Calculated properties

When the reaction O-H* + HfCp2Cl2 → O-Hf(C5H5)Cl2* + CpH (HfCp2Cl2 = dichlorobis(cyclopentadienyl)hafnium) on SiOCH model surface of methylated a-SiO2 (2.8 Si-CH3/nm², 1.4 OH/nm²) (1.45 nm² cell, gas at 10 Pa) is calculated with transition-state theory on HSE06-D3(BJ)//r²SCAN+rVV10 (remark: r2SCAN+rVV10 missed its lab check on sticking probabilities; a lower path may exist; one patch of a glass that a learned potential made; the slab may have a lower form; with estimated vibrations), the log10 of the rate constant from the adsorbed state in s⁻¹ at 250 °C is -0.4.